{"compound": "bare MgO(100)", "system": "surface Mg atom (bonded to 3 O, and to F of the adsorbate; 0.6 Å above the adsorbate-free surface's top heavy atom) beside reacted XeF2 (split into Xe (with no bond to the surface) and 2 × F (on Mg)), coverage 0.71 per nm²", "method": "HSE06 ΔSCF on r2SCAN+rVV10 geometries", "remark": "its lab check passed, but had no case like this; other products may be lower", "EB(Mg 2p3/2) − EB(substrate Mg 2p3/2) [eV]": 1.34}
{"compound": "amorphous SiO2 with 4.1 OH per nm²", "system": "Mg atom (bonded to 6 C, and to 2 O of the surface) of intact adsorbed MgCp2, coverage 0.69 per nm²", "method": "HSE06 ΔSCF on r2SCAN+rVV10 geometries", "remark": "not checked against measurements; one small patch, and a learned potential made the glass; the surface is metastable, as it has a lower form; partly dissociated, with a bond stretched by over 18%", "Mg 2p3/2 binding energy shift with respect to the Mg atom bonded to 10 C in MgCp2 vapour [eV]": -0.35}